Computed values

With RPBE, we obtain for HCrO₂ (Pm) (+1.2% [001] uniaxial strain) a net moment of 0.0 μB/atom.

With PBE, we obtain for Ti2TaCo3Ge3 (Amm2) a net moment of 0.2 μB/atom.

Calculations on Ca₃Ni₂O₆ (R3̄c) with PBE+U yield a net moment of 0.2 μB/atom.

Calculations on In2MnSnTe4 (I-42m) (+1.6% biaxial strain in the (001) plane, other dimensions held) with LDA yield a net moment of 0.0 μB/atom.

Calculations on CoGe (Pm-3m) (on the lattice of RuGe) with HSE06 yield a net moment of 0.6 μB/atom.

With LAK, we obtain for VOCl (Pmmn) (-1.6% biaxial strain in the (001) plane) a net moment of 0.7 μB/atom.

Calculations on Ag₃NiB₃O₇ (P1̄) with r2SCAN yield a net moment of 0.1 μB/atom.

Calculations on Nb₄VN₅ (I4/mmm) (biaxially strained by +3% in the (100) plane) with r²SCAN+D3(BJ)-ATM yield a net moment of 0.2 μB/atom.

Calculations on V₂S₅ (Cmmm) with PBE yield a net moment of 0.1 μB/atom.

Calculations on Na2CrMnO4 (C2/c) with r2SCAN yield a net moment of 0.0 μB/atom.

With rev-vdW-DF2, we obtain for CrPS₄ (C2/m) (FM) a net moment of 0.5 μB/atom.

Calculations on O3-NaVS₂ with LDA (remark: not the ground state) yield a net moment of 0.5 μB/atom.

With r2SCAN, we obtain for Fe₂Co₂PdPtMnNi (R3m) a net moment of 1.9 μB/atom.

Calculations on Ru₂IrCo (P3m1) (under biaxial strain of +2% in the (0001) plane, other dimensions fixed) with r2SCAN yield a net moment of 0.5 μB/atom.

With PBE+D2, we obtain for Sr3Fe2O5I2 (I4/mmm) a net moment of 0.7 μB/atom.

Experiment gives LaFeO3 (orthorhombic perovskite, Pnma) at ambient pressure a saturation moment per atom of 0.0088 μB (single crystal, in a saturating field, weak ferromagnetic moment of canted antiferromagnet). Calculations on cubic LaFeO₃ (at a pressure of 2.5 GPa) with PBE (remark: doubtful) yield a net moment of 0.6 μB/atom.

With PBE+U, we obtain for Cu₇NiO₈ (R3̄m) a net moment of 0.1 μB/atom.

With PBEsol, we obtain for La₂NiGeO₆ (P4/mmm) a net moment of 0.1 μB/atom.

With PBE, we obtain for MoCoNi (I4mm) a net moment of 0.4 μB/atom.

Calculations on BaMnPb₂ (I4/mmm) with PBE (remark: not the ground state) yield a net moment of 0.9 μB/atom.

With PW91, we obtain for rock-salt SmO (at a pressure of 12 GPa) a net moment of 2.9 μB/atom.

With r2SCAN, we obtain for AlBiFe2O6 (R3) (on the lattice of TiBiFe2O6) a net moment of 0.0 μB/atom.

With PBE, we obtain for IrCuF₈ (Imm2) (-2.25% [100] uniaxial strain) a net moment of 0.2 μB/atom.

With PBEsol, we obtain for Mn2ZnS3 (C2/m) (Immm order) (remark: not the ground state) a net moment of 1.4 μB/atom.

With PBE, we obtain for FeCo₂Pd (P4mm) (under biaxial strain of +3.6% in the (110) plane, other dimensions fixed) a net moment of 1.7 μB/atom.

Calculations on huntite-type GdGa₃B₄O₁₂ with PBE+U yield a net moment of 0.3 μB/atom.

Calculations on CdMnS₂ (Cm) (-1.6% [010] uniaxial strain) with LDA yield a net moment of 0.0 μB/atom.

Calculations on La2ScTiO6 (P4/mmm) (at 6 GPa) with PBEsol yield a net moment of 0.0 μB/atom.

Calculations on Tl₂MnSiO₅ (P4/nmm) with PBE+U yield a net moment of 0.0 μB/atom.

With PBEsol, we obtain for RuNi₂Cu₂ (C2/m) (under biaxial strain of +3% in the (100) plane, other dimensions fixed) a net moment of 0.4 μB/atom.

Calculations on Nd₂CuO₄ (I4/mmm) with r2SCAN yield a net moment of 0.8 μB/atom.

With HSE06, we obtain for WVSe₄ (P6̄m2) (in the unit cell of WMoSe₄) a net moment of 0.2 μB/atom.